diamond cubic Si, Ga–vacancy pair ($\mathrm{Ga_{Si}}$–$\mathrm{Va_{Si}}$), charge 0, spin 1/2, about Cs symmetry, nucleus: Si with 4 Si at 2.35 to 2.37 Å, 5.95 Å from the atom with the most spin, mean of 2 alike by PBEsol on HSE06 geometries (remark: the isotropic part lacks core polarization) → isotropic ²⁹Si hyperfine parameter A$_{iso}$ -13.9 MHz, axial component b of the ²⁹Si hyperfine tensor (A∥ = a + 2b) -3.33 MHz